| crystal | case | theory | remark | segregation energy relative to a substitutional site in bulk Mo (negative = favorable segregation) [eV] |
|---|---|---|---|---|
| Cr solute at the Σ17 (530)[001] symmetrical tilt GB in bcc Mo | substituting for Mo 3.6 Å from the boundary plane, one solute atom per 0.87 nm² | r2SCAN | this method missed its lab check | -0.10 |